DFT results

- Mo/Si-terminated tetragonal MoSi$_{2}$(110) with one Si atom 4.5 Å below the surface replaced by Pd: BEEF-vdW on rescaled rev-vdW-DF2 geometries (remark: the same calculation in rev-vdW-DF2 missed its lab check on pure metals) substitutional energy of Pd at the Si site (μ_Pd and μ_Si from the pure solids) 2.43 eV
- one zirconium atom incorporated on the silicon sublattice of NiSi at 0.3 Å below the Ni/Si-terminated (111) face, axes chosen so that b < a < c: RPBE on rescaled rev-vdW-DF2 geometries (remark: the same calculation in rev-vdW-DF2 missed its lab check on pure metals) substitutional energy of Zr at the Si site (μ_Zr and μ_Si from the pure solids) -0.46 eV, ΔE$_{seg}$ (this site minus the equivalent site at 4.9 Å depth) -1.04 eV